First-principles data

compound & space group & case & functional & remark & result \\
\hline
PrAuO3 & R-3c & - & r2SCAN+SOC & - & mean density of states in a window of roughly ±0.2 eV centred on EF 0.654 states/eV per atom; highest spin moment of any atom 1.770 Bohr magnetons; largest magnitude of the atomic orbital moment μL 0.235 Bohr magnetons \\
MnP-type vanadium monosulfide & - & biaxially strained by -1.6% in the (010) plane & DFT (PBEsol) & - & mean density of states in a window of roughly ±0.2 eV centred on EF 0.867 states/eV per atom; strain energy Es 7.308 meV/atom; direction-averaged in-plane stress σip (positive for tension) -5.608 GPa \\
CrMn2Br6 & C2/m & - & DFT-LDA & - & net magnetic moment μ 1.55 Bohr magnetons per atom \\
Fe4Pd4Ni & I4/mmm & - & r2SCAN meta-GGA & - & mean density of states in a window of roughly ±0.2 eV centred on EF 0.871 states/eV per atom; spin polarisation near the Fermi level -71.38 %; highest spin moment of any atom 3.119 Bohr magnetons \\
TaTiCo3Al3 & Pmm2 & - & DFT (PBEsol) & without LO-TO splitting & highest-frequency Γ mode without LO–TO splitting 396 cm^-1 \\
LaZnGeI & R-3m & +2.4% biaxial strain in the (0001) plane & rev-vdW-DF2 & - & volume 29.9 A^3/atom \\
Zr2V2C3 & R3m & - & PET-OMAD-S (machine-learned potential) & - & second-order elastic constant C44 23.30 GPa; ν_VRH 0.359; polycrystalline longitudinal sound velocity 6.380 km s⁻¹; transverse acoustic velocity vT in polycrystalline form 2.996 km s⁻¹; Debye temperature from elastic wave velocities 439.6 K \\
Hg2Zn3S2Te3 & R3m & uniaxial [1-100] strain of +3% & MACE-MPA-0 (machine-learned potential) & - & volume 29.0 A^3/atom \\
Rh2Ga2Sn & P-3m1 & - & DFT (PBEsol) & doubtful & second-order elastic constant C33 267.4 GPa \\
Al4GaN4As & I-4m2 & - & r2SCAN meta-GGA & - & cell length a 3.268 Å; c-axis length 23.38 Å; mass per unit volume 4.104 g/cm3; mean nearest-neighbour (NN) spacing 1.970 Å; min. As–1NN distance 2.353 Å; first-shell As bond distance (max.) 2.353 Å \\
HfTa2C & Amm2 & - & r2SCAN meta-GGA & - & mean density of states in a window of roughly ±0.4 eV centred on EF 0.413 states/eV per atom; configurational energy relative to the ordered Cmmm structure containing 67% unlike pairs 141.6 meV/atom \\
BaIrGeO6 & P312 & +2% biaxial strain in the (0001) plane & N12 & - & mean density of states in a window of roughly ±0.2 eV centred on EF 0.448 states/eV per atom; spin polarisation near the Fermi level 44.17 %; highest spin moment of any atom 1.225 Bohr magnetons; strain energy Es 8.575 meV/atom; direction-averaged in-plane stress σip (positive for tension) 5.020 GPa \\
Cu2ZnSiTe4 & Ama2 & - & PBE0 & doubtful: it includes the strain energy of another functional's geometry & energy relative to the ordered I-42m structure 4.688 meV/atom \\
CuGePSe & R3m & biaxially strained by -0.75% in the (10-10) plane & SevenNet-l3i5 (machine-learned potential) & - & strain energy Es 0.707 meV/atom; direction-averaged in-plane stress σip (positive for tension) -0.725 GPa \\
TiMo3 & R-3m & - & EAM (force field) & - & volume 16.0 A^3/atom \\
USSe & Pnma & - & DFT (PBEsol) & - & calculated bandgap 0.00 eV \\
LaPdPb & P-6m2 & - & PET-OMAD-S (machine-learned potential) & - & bulk elastic modulus 71 GPa \\
Cu2MoBr6 & R-3 & - & r2SCAN+rVV10 & - & net magnetic moment μ 0.22 Bohr magnetons per atom \\
In3Al3N5Sb & P3m1 & - & HSE06 hybrid DFT & - & mean density of states in a window of roughly ±0.4 eV centred on EF 0.077 states/eV per atom \\
Zr6PdSn & P3 & - & HSE06 hybrid DFT & - & volume 21.3 A^3/atom \\
ScSF & P63/mmc & - & DFT (PBEsol) & - & calculated lowest direct bandgap 1.426 eV \\
AgInBi & R3m & on the lattice of AgInSb & DFT-LDA & - & mean density of states in a window of roughly ±0.2 eV centred on EF 0.368 states/eV per atom; Fermi-surface average of vF 10.57 10⁵ m/s \\
Cr2AsTe6 & P-31m & in the Cr2SbTe6 lattice & HSE06 hybrid DFT & - & highest spin moment of any atom 3.141 Bohr magnetons \\
Au7Ag2 & P-31m & - & DFT (PBEsol) & - & volume 16.9 A^3/atom \\